Simulation summary

Q: What does r²SCAN give for Li2GaAlSe4 (I-4) (at 600 K)?
A: The frequency below which heat is carried (50%) is 40 cm-1 and the frequency below which heat is carried (90%) is 97 cm-1.

Q: What does r²SCAN+rVV10 give for MnS2 (P-3m1) (temperature: 600 K)?
A: The frequency below which heat is carried (50%) is 104 cm-1 and the frequency below which heat is carried (90%) is 173 cm-1.